Compound; Symmetry; System; Functional; Remark; Result
aqueous Si-Si cleavage reaction between HCl and the Si(OH)3-SiH3 cluster model of silicon; -; 3 additional explicit water molecules, 1 M preassociated etchant, direct pathway without adduct formation; ωB97M-V/C-PCM//B3LYP-D4; this method missed its lab check; "G_rel of the reactant complex (RC) at 25 °C, with the infinitely separated reactants set to zero 14.1 kJ mol⁻¹; Gibbs free energy of the transition state (Si–Cl formation, Si–Si cleavage and 2 H transfers) relative to the separated reactants at 25 °C 126.3 kJ mol⁻¹; G(product complex) − G(separated reactants) at 25 °C -74.7 kJ mol⁻¹"
beta-magnesium silver antimonide; P4/nmm; after r2SCAN structural relaxation; r2SCAN with spin–orbit coupling; -; average Fermi velocity 6.07 ×10⁵ m/s